Task: estimate the PBE+D3(BJ) result for the (0001) surface of corundum-type In2O3 [R-3c] (4.9 Å film).
Answer: electron affinity (EA) 4.3 eV
As measured, In2O3 (Ia-3) has an electron affinity of 4.45 eV.

Task: estimate the PBEsol+D3(BJ) result for trigonal ordered GaP0.5As0.5(11-20) [No. 156] (5.9 Å thick).
Answer: electron affinity (EA) 4.5 eV

Q: What does GGA-PBE give for rhombohedral Hg2PBr(11-20) [No. 160] (4.3 Å thick)?
A: The electron affinity (EA) is 3.8 eV.

Q: What does r2SCAN+rVV10 give for a two-dimensional crystal of monoclinic SnTiS4 [No. 12] (N = 3 layers)?
A: The electron affinity (EA) is 6.5 eV.

Task: estimate the r²SCAN result for a two-dimensional crystal of trigonal ordered GaTe0.5Se0.5 [No. 156] (N = 3 layers) (remark: doubtful).
Answer: electron affinity (EA) 3.7 eV

Task: estimate the PBE+D3 result for tetragonal SrHBr(100) [No. 129] (6.3 Å thick).
Answer: electron affinity (EA) 1.7 eV

Q: What does GGA-PBEsol give for rhombohedral ordered Sn0.5Ge0.5Te(11-20) [No. 160] (8.6 Å thick)?
A: The electron affinity (EA) is 4.1 eV.

Q: What does HSE06@PBE give for a two-dimensional crystal of rhombohedral Sn3S5Se [No. 146] (1L) (remark: doubtful)?
A: The electron affinity (EA) is 5.0 eV.